Task: estimate the PBEsol on rescaled r2SCAN geometries result for an isolated 0.38 nm thick (111) slab of tantalum nitride in No. 225 (3 atomic layers, both faces Ta-terminated).
Answer: N(EF) 0.408 states/(eV atom)

Task: estimate the HISS result for a P vacancy near the interface of HfO2 on In-terminated InP(001) (2.0 Å into the InP from interface 2, the lower cation-terminated (001) face of InP against HfO2, at a site bonded to 4 In) (remark: one site in one model; a metastable level in HSE06; the same calculation in HSE06 missed its lab check).
Answer: (+3/+2) charge transition level above the VBM of InP 0.85 eV and (+2/+1) charge transition level above the VBM of InP 0.50 eV

Q: What does r2SCAN on r2SCAN+rVV10 geometries give for a free-standing (111) film of 5 cation layers cut from non-polar orthorhombic (Pbcn) Hf0.5Zr0.5O2 (indexed on a 4.9 × 5.7 × 5.2 Å cell, Hf and Zr in alternate planes, with 2 H2O taken up on each face per 48 Å² cell) (remark: not checked against measurements; it may have no barrier to the lower form; only metastable)?
A: The formation energy relative to monoclinic P21/c bulk and gas-phase H2O at 0 K is 178.7 meV per cation.

Task: estimate the RPBE//r2SCAN+rVV10 result for the etch step *RuF + *F → RuF2(g) (the Ru is an adatom, and takes F from the terrace) on (110) RuAl with 1.0 F nm⁻² on its terrace (1.00 nm² cell) (remark: not checked against measurements; its electronic state is in doubt; r2SCAN+rVV10's magnetism here may be an artefact; the open-shell product is less sure).
Answer: overall reaction energy to the desorbed products 3.55 eV and desorption energy of the gas-phase product from its most stable adsorbed configuration found 3.40 eV

Q: What does DFT (r2SCAN) give for interstitial H near the interface of amorphous SiO2 on β-Ga2O3(010) (1.6 Å into the amorphous SiO2 from interface 2, bonded to 1 O at charge +1, bonded to 1 Ga at charge -1, Fermi level at the VBM of β-Ga2O3, against H2 molecules) (remark: one site in one model; includes a wider rearrangement of the stack; its depth differs with its charge; not checked against measurements)?
A: The defect formation energy E_f for q = -1 is 1.92 eV.

Task: estimate the r2SCAN ΔSCF on r2SCAN+rVV10 geometries result for a surface Co atom (bonded to 7 Si, and to Al of the adsorbate; 0.6 Å below the adsorbate-free surface's top heavy atom) beside intact adsorbed Al(NMe2)3 on bare CoSi2(111), ending in a Si-Co-Si trilayer (coverage 0.91 per nm²) (remark: its lab check passed, but had no case like this; its calibration, in a metal, may not carry over).
Answer: BE(Co 2p3/2) relative to the Fermi edge with single-line experimental calibration 778.57 eV

Q: What does optB88-vdW//rev-vdW-DF2 give for atomic H adsorbed on Al-terminated θ-CuAl2(001) precovered with 2.2 hfac per nm² (1.83 nm² cell, hfac: hexafluoroacetylacetonate) (remark: the same calculation in rev-vdW-DF2 missed its lab check on clean surfaces; the layer rearranges into a lower form than its reference; the search may have missed a lower arrangement of the layer)?
A: The formation energy relative to H2(g) is -0.18 eV.

Q: What does binary-encounter-Bethe (BEB) theory on G0W0 levels//ωB97X-D3(BJ) give for gaseous HfCl2(NEt2) (name: dichloro(diethylamido)hafnium) (remark: not checked against measurements)?
A: The k_ion (Maxwellian electrons, kBT = 2 eV) is 1e-15 m³/s, the k_ion (Maxwellian electrons, kBT = 3 eV) is 6.8e-15 m³/s, the k_ion (Maxwellian electrons, kBT = 5 eV) is 3.9e-14 m³/s and the k_ion (Maxwellian electrons, kBT = 10 eV) is 1.9e-13 m³/s.